Within rev-vdW-DF2, BiGaGe2Te5 (P3m1) (+2% uniaxial strain along [1-100]) is found to have a mean atomic volume of 29.5 Å3/atom.
Within PBE, PbS2Zn (R-3m) (at 4 GPa) is found to have a mean atomic volume of 20.3 Å3/atom.
Within PBE, Hf3ZrO8 (P-4m2) is found to have a mean atomic volume of 11.4 Å3/atom.
As5Ga6Sb (P3m1) was studied in PBEsol, where its mean atomic volume equals 23.7 Å3/atom.